Computed values

## PtBaTe (P6$_{3}$/mmc, #194)
GGA-PBE results
formation energy: -1.13 eV per atom

## Sn$_{7}$Mg (I4/mmm, #139)
GGA-PBE results
formation energy: 0.03 eV per atom

## TlVCl3 (P63/mmc)
r²SCAN results
formation energy: -1.53 eV per atom

## Ti3O3N2 (Cmcm)
r²SCANh results
formation energy: -2.65 eV per atom

## CaPtAl (Pnma)
r²SCAN results
formation energy: -1.03 eV per atom

## Th$_{2}$AsN$_{2}$ (P$\bar{3}$m1, #164)
r²SCAN+rVV10 results
formation energy: -1.72 eV per atom

## SrEuC$_{2}$O$_{6}$ (R3m, #160)
r²SCAN+rVV10 results
formation energy: -2.45 eV per atom

## SrPd3Si2 (Imma)
r²SCAN results
formation energy: -0.78 eV per atom

## Ni$_{2}$Mg$_{2}$H (P4/mmm, #123)
GGA-PBE results
formation energy: -0.18 eV per atom

## Zn$_{2}$AgTlTe$_{4}$ (I$\bar{4}$2m, #121)
r²SCAN+rVV10 results
formation energy: -0.31 eV per atom

## MnP (P4/nmm, #129)
r²SCAN results
formation energy: -0.28 eV per atom
experiment: MnP (Pnma): formation enthalpy = -23 kcal/mol (298 K)

## Sc$_{2}$RbF$_{7}$ (Cmmm, #65)
r²SCAN+rVV10 results
formation energy: -4.10 eV per atom